DFT results

Task: estimate the DFT (r2SCAN) result for ScZrNiSi2 [C2/m].
Answer: spectral reflectance R(λ) at 450 nm 42 %, spectral reflectance R(λ) at 550 nm 48 %, spectral reflectance R(λ) at 633 nm 49 % and spectral reflectance R(λ) at 650 nm 49 %